First-principles data

Compound & System & Method & Result \\
\hline
W(110) with its terrace covered by 0.9 Cl per nm² & etch step *WO2 + *Cl → WO2Cl(g) (the W is an adatom, and takes Cl from the terrace), surface unit cell of 1.13 nm² & r²SCAN+rVV10 & Bader charge of the reacting Cl at the TS -0.63 e \\
Nb(110) with 0.8 Cl per nm² on its terrace & etch step *NbCl + *Cl → NbCl2(g) (the Nb is an adatom, and takes Cl from the terrace), 1.23 nm² cell & r²SCAN+rVV10 & Bader charge of the reacting Cl at the TS -0.74 e \\
bare Mo(110) & reaction MoCl5 → MoCl4* + Cl* at a full inhibitor layer of 1,3-dimethylimidazol-2-ylidene (bound by IMe → C5H7N2* + ½ H2; 2.6 per nm²), less one molecule per cell,, 1.54 nm² cell & r²SCAN+rVV10 & net Bader charge of the reacting Cl atom at the TS -0.64 e \\
clean TiN(100) & reaction MoO2Cl2 → MoO2Cl* + Cl* at a full inhibitor layer of hexafluoroacetylacetone (enol) (bound by Hhfac → C5HO2F6* + ½ H2; 2.8 per nm²), less one molecule per cell,, 1.78 nm² surface unit cell & r²SCAN+rVV10 & net Bader charge of the reacting Cl atom at the TS -0.62 e \\